Calculated properties

Task: estimate the ωB97X-D3(BJ) result for gaseous GeF3Br⁻ (doublet, anion of: bromotrifluorogermane).
Answer: largest fluorine–germanium–fluorine bond angle 100 deg